Calculated properties

Within GGA-PBEsol, the Mg4Pd2GaAl (11-20) surface (P-6m2) (10.9 Å thick layer) is found to have a work function Φ of 4.25 eV.

Within optB86b-vdW, the MnAl (110) surface (Pm-3m) (18.5 Å thick layer) is found to have a work function Φ of 4.63 eV.

Within r2SCAN meta-GGA, Y2Ir4RhB4 (Fmmm) is found to have a density of states N(E) averaged over approximately EF ± 0.4 eV of 0.255 states/eV per atom.

The (100) surface of Cu2CdSiS4 (I-42m) (8.1 Å film) was studied in r2SCAN meta-GGA, where its surface energy γ equals 0.94 J m-2.

The (001) surface of YIrGa (Pnma) (3.8 Å film) was studied in HSE03 (remark: doubtful), where its density of states N(E) averaged over approximately EF ± 0.2 eV equals 0.430 states/eV per atom.

Within WC, the CaRh2GaGe (100) surface (I4mm) (10.4 Å thick layer) (remark: doubtful: it includes the strain energy of another functional's geometry) is found to have a surface energy γ of 1.58 J m-2.

Within r2SCAN meta-GGA, Au2In3Sn (P-4m2) is found to have a lattice parameter a of 4.691 angstrom and a unit-cell edge length c of 6.561 angstrom.

The (100) surface of Ti4MoN4 (I4/m) (13.2 Å film) was studied in HSE06 hybrid DFT, where its work function Φ equals 2.82 eV.

Within r2SCAN+SOC, a Cd(Mg) center in BaCaMgAu2 (I-4m2) (on 1 of 5 sublattice sites) is found to have a density of states N(E) averaged over approximately EF ± 0.4 eV of 0.576 states/eV per atom.

the Mn2Fe (100) surface (C2/m) (4.3 Å thick layer) was studied in r2SCAN meta-GGA, where its density of states N(E) averaged over approximately EF ± 0.2 eV equals 1.401 states/eV per atom.

Within r2SCAN meta-GGA, Au3TaSe4 (P-43m) is found to have a directionally averaged hole effective mass (harmonic mean) of 0.432 m_0, a VRH shear modulus G of 16.41 GPa, a Hill-averaged Young's modulus of 42.21 GPa, an elastic stiffness coefficient c11 of 62.89 GPa, an elastic stiffness coefficient c12 of 17.86 GPa and an elastic stiffness coefficient c44 of 13.25 GPa.

A Ga(Si) center in Ag3SiTe4 (I-42m) (on 1 of 5 sublattice sites) was studied in vdW-DF2, where its density of states N(E) averaged over approximately EF ± 0.4 eV equals 0.514 states/eV per atom.

Within r2SCAN meta-GGA, a neutral Br vacancy (site 2 of 3) in NaGaBr4 (Pnma) (24-atom cell) is found to have a mean radial displacement of the defect's first coordination shell (positive outward) of -0.253 angstrom and a largest atomic shift in the host crystal of 0.335 angstrom.

Within r2SCAN+SOC, the Mg8La (110) surface (I4/mmm) (13.6 Å thick layer) (remark: doubtful: it includes the strain energy of another functional's geometry) is found to have a surface energy γ of 0.81 J m-2.

Within GGA-PBEsol, Sr2NiTaO6 (I4/m) is found to have a density of states N(E) averaged over approximately EF ± 0.4 eV of 0.182 states/eV per atom, a spin polarization around the Fermi energy of 79.41 % and a maximum local spin moment of 0.813 Bohr magnetons.

Fe7Ni (P4/mmm) was studied in SevenNet-0 (machine-learned potential), where its V/N equals 11.6 Å³ per atom.